Simulation summary

r²SCAN gives YIn3Se6 [R3] a r2SCAN electronic dielectric constant of 9.41.

r²SCAN predicts that ZnKP [P6₃/mmc, no. 194] has a formation energy from the elements of -0.59 eV per atom.

r²SCAN predicts that thiospinel Rh₂NiS₄ has a formation energy from the elements of -0.59 eV per atom.

r²SCAN predicts that an AgZrHfH₃(1 0 3) slab [P4/nmm, no. 129] has an E_vac − E_F of 4.07 eV.

r2SCAN+rVV10 predicts that Ge2(SO3)(SeO3)3 [R-3] has a total magnetic moment per atom of 0.00 μB/atom.

r²SCAN predicts that Fe5Pt4Au [P4/mmm] has a B_0 of 204 GPa.

r²SCAN gives In2Ti2Nb2N3 [R-3m] a volume per atom of 13.7 Å³ per atom.

r²SCAN predicts that Dy₂Ca₃O₆ [C2/m, no. 12] has a volume per atom of 14.9 Å³ per atom.